DFT results

PBEsol (partly with r²SCAN force constants) + T-matrix and Boltzmann transport predicts that As replacing O in IGZO (ZnInGaO4) in R3m (ordered cell, site: O (nearest neighbors 1 Ga, 3 Zn), charge state: -1, carrier scattering excluded, directional avg.) (remark: the same calculation in r2SCAN missed its lab check on dopants that give free carriers; the defect's scattering is probably a little low; the change in the bonds probably reaches beyond the atoms calculated; the real, disordered material conducts heat much less well) has a lattice heat conductivity for 1 × 10¹⁷ defects per cubic centimetre at 300 K of 22.7 W m⁻¹ K⁻¹, a κph (T = 300 K, n_def = 1 × 10¹⁸ cm⁻³) of 22.5 W m⁻¹ K⁻¹, a kL (300 K, defect conc. 1e19 cm⁻³) of 21.1 W m⁻¹ K⁻¹, a kph (300 K, defect conc. 1e20 cm⁻³) of 16.1 W m⁻¹ K⁻¹ and a kL (300 K, defect conc. 1e21 cm⁻³) of 8.82 W m⁻¹ K⁻¹. PBEsol (partly with r²SCAN force constants) + T-matrix and Boltzmann transport gives Mn on Ga's site in beta-Ga2O3 in C2/m (octahedral Ga site, neutral, 4 unpaired electrons, 1e20 defects/cm³, axes b < c < a) (remark: the same calculation in r2SCAN missed its lab check; leaves out scattering by the defect's spin or reorientation) a lattice contribution to the thermal conductivity parallel to a at 300 K of 12.2 W m⁻¹ K⁻¹, a κph (∥ b, T = 300 K) of 20.2 W m⁻¹ K⁻¹ and a κ_lat normal to the ab plane at 300 K of 16.1 W m⁻¹ K⁻¹. r²SCAN + T-matrix and Boltzmann transport predicts that Re on Mg's site in MgO in Fm-3m (charge +2, 3 unpaired electrons, no free-carrier scattering, 1e20 defects/cm³) (remark: this method missed its lab check on dopants that give free carriers; leaves out scattering by the defect's spin or reorientation) has a lattice thermal conductivity κL at 300 K in the mass-only approximation for defect scattering of 41.8 W m⁻¹ K⁻¹. HSE06 (partly with r²SCAN force constants) + T-matrix and Boltzmann transport predicts that Ba replacing C in 4H-carborundum (4H, C(h) site, charge state +2, 2 unpaired electrons, free-carrier scattering neglected, defect concentration 1×10²⁰ cm⁻³, directionally averaged) (remark: the same calculation in r2SCAN missed its lab check on dopants that give free carriers; the defect's scattering is probably a little low; leaves out scattering by the defect's spin or reorientation; from a small supercell, whose images affect the defect strongly) has a lattice thermal conductivity κL at 300 K for a boundary mean free path of 20 nm of 23.5 W m⁻¹ K⁻¹, a lattice thermal conductivity κL at 300 K for a boundary mean free path of 100 nm of 48.8 W m⁻¹ K⁻¹ and a lattice thermal conductivity κL at 300 K for a boundary mean free path of 1000 nm of 79.2 W m⁻¹ K⁻¹. HSE06 (partly with r²SCAN force constants) + T-matrix and Boltzmann transport gives the Au interstitial in gallium monoarsenide (GaAs) (charge +1, defect conc. 1E20 cm-3, w/o free-carrier scattering) (remark: the same calculation in r2SCAN missed its lab check on dopants that give free carriers; the defect's scattering is probably a little low; rough, as an atom is too loosely held to be harmonic) a lattice thermal conductivity κL at 300 K for a boundary mean free path of 20 nm of 5.16 W m⁻¹ K⁻¹, a lattice thermal conductivity κL at 300 K for a boundary mean free path of 100 nm of 8.81 W m⁻¹ K⁻¹ and a lattice thermal conductivity κL at 300 K for a boundary mean free path of 1000 nm of 12.5 W m⁻¹ K⁻¹. HSE06 (partly with r²SCAN force constants) + T-matrix and Boltzmann transport gives a vacancy on O's site in monoclinic ZrO2 in P21/c (fourfold O site, neutral, 1e20 defects/cm³, axes a < b < c) (remark: the same calculation in r2SCAN missed its lab check; the host's anharmonic force constants fit less well than usual; a lower structure may have been missed; this charge state may not be the stable one) a lattice contribution to the thermal conductivity parallel to a at 300 K of 10.3 W m⁻¹ K⁻¹, a κph (∥ b, T = 300 K) of 11.2 W m⁻¹ K⁻¹ and a κ_lat normal to the ab plane at 300 K of 9.04 W m⁻¹ K⁻¹. r²SCAN + T-matrix and Boltzmann transport gives interstitial F in monoclinic HfO2 in P21/c (charge -1, no free-carrier scattering, 1e20 defects/cm³, averaged over directions) (remark: this method missed its lab check on dopants that give free carriers; the defect's scattering is probably a little low; the host's anharmonic force constants fit less well than usual) a lattice thermal conductivity κL at 300 K for a boundary mean free path of 20 nm of 4.66 W m⁻¹ K⁻¹, a lattice thermal conductivity κL at 300 K for a boundary mean free path of 100 nm of 6.82 W m⁻¹ K⁻¹ and a lattice thermal conductivity κL at 300 K for a boundary mean free path of 1000 nm of 9.25 W m⁻¹ K⁻¹. r²SCAN + T-matrix and Boltzmann transport gives interstitial Cu in C in Fd-3m (neutral, 1 unpaired electron, 1e20 defects/cm³) (remark: this method missed its lab check; leaves out scattering by the defect's spin or reorientation; rough, as its electronic state depends on the k-points; rough, as an atom is too loosely held to be harmonic; the force constants are rough) a lattice thermal conductivity κL at 300 K for a boundary mean free path of 20 nm of 55.6 W m⁻¹ K⁻¹, a lattice thermal conductivity κL at 300 K for a boundary mean free path of 100 nm of 125 W m⁻¹ K⁻¹ and a lattice thermal conductivity κL at 300 K for a boundary mean free path of 1000 nm of 199 W m⁻¹ K⁻¹. HSE06 (partly with r²SCAN force constants) + T-matrix and Boltzmann transport gives the Ru interstitial in aluminium nitride (AlN) (charge +2, defect conc. 1E20 cm-3, w/o free-carrier scattering) (remark: the same calculation in r2SCAN missed its lab check on dopants that give free carriers; the defect's scattering is probably a little low) a κ_lat perpendicular to c at 300 K of 119 W m⁻¹ K⁻¹ and a phonon thermal conductivity parallel to the c-axis at T = 300 K of 114 W m⁻¹ K⁻¹. HSE06 (partly with r²SCAN force constants) + T-matrix and Boltzmann transport predicts that Cr on Zn's site in wurtzite ZnO in P63mc (charge +1, 3 unpaired electrons, no free-carrier scattering, 1e20 defects/cm³, averaged over directions) (remark: the same calculation in r2SCAN missed its lab check on dopants that give free carriers; leaves out scattering by the defect's spin or reorientation) has a lattice thermal conductivity κL at 300 K in the mass-only approximation for defect scattering of 53.4 W m⁻¹ K⁻¹. r²SCAN + T-matrix and Boltzmann transport gives Si on Zn's site in ZnTe in F-43m (neutral, Si relaxed off the site, like an interstitial beside a vacancy, 1e20 defects/cm³) (remark: this method missed its lab check) a lattice thermal conductivity κL at 300 K for a boundary mean free path of 20 nm of 2.26 W m⁻¹ K⁻¹, a lattice thermal conductivity κL at 300 K for a boundary mean free path of 100 nm of 4.08 W m⁻¹ K⁻¹ and a lattice thermal conductivity κL at 300 K for a boundary mean free path of 1000 nm of 7.35 W m⁻¹ K⁻¹. HSE06 (partly with r²SCAN force constants) + T-matrix and Boltzmann transport gives W replacing In in indium mononitride (InN) (charge +3, defect conc. 1E20 cm-3, w/o free-carrier scattering) (remark: the same calculation in r2SCAN missed its lab check on dopants that give free carriers; the defect's scattering is probably a little low; from a small supercell, whose images affect the defect strongly) a κ_lat perpendicular to c at 300 K of 53.8 W m⁻¹ K⁻¹ and a phonon thermal conductivity parallel to the c-axis at T = 300 K of 54.6 W m⁻¹ K⁻¹. r²SCAN + T-matrix and Boltzmann transport gives the Mg interstitial in gallium(III) antimonide (GaSb) (charge state +2, free-carrier scattering neglected) (remark: this method missed its lab check on dopants that give free carriers; the defect's scattering is probably a little low) a lattice heat conductivity for 1 × 10¹⁷ defects per cubic centimetre at 300 K of 36.2 W m⁻¹ K⁻¹, a κph (T = 300 K, n_def = 1 × 10¹⁸ cm⁻³) of 36.1 W m⁻¹ K⁻¹, a kL (300 K, defect conc. 1e19 cm⁻³) of 35.1 W m⁻¹ K⁻¹, a kph (300 K, defect conc. 1e20 cm⁻³) of 28.8 W m⁻¹ K⁻¹ and a kL (300 K, defect conc. 1e21 cm⁻³) of 15.7 W m⁻¹ K⁻¹. HSE06 (partly with r²SCAN force constants) + T-matrix and Boltzmann transport gives In on Zn's site in zinc-blende ZnSe in F-43m (charge +1, no free-carrier scattering, 1e20 defects/cm³) (remark: the same calculation in r2SCAN missed its lab check on dopants that give free carriers; the defect's scattering is probably a little low) a κ_lat at 300 K with the defect modeled as a pure force-constant perturbation of 16.6 W m⁻¹ K⁻¹. HSE06 (partly with r²SCAN force constants) + T-matrix and Boltzmann transport predicts that Sc replacing Al in alpha-aluminum(III) oxide in R-3c (orientation-averaged, 1E20 defects/cm3, defect charge -1 e, 1 unpaired e⁻, free-carrier scattering not included) (remark: the same calculation in r2SCAN missed its lab check on dopants that give free carriers; the defect's scattering is probably a little low; leaves out scattering by the defect's spin or reorientation) has a κ_lat at 300 K with the defect modeled as a pure force-constant perturbation of 30.2 W m⁻¹ K⁻¹. r²SCAN + T-matrix and Boltzmann transport gives Rh replacing Si in β-trisilicon tetranitride (direction-averaged, defect charge +1, carrier-phonon scattering not included) (remark: this method missed its lab check on dopants that give free carriers; the defect's scattering is probably a little low; may not be converged in the phonon mesh; rough, as it's largely extrapolated to long waves; this method makes the pure crystal's conductivity far too high) a kL (300 K, defect conc. 1e21 cm⁻³) of 21.3 W m⁻¹ K⁻¹.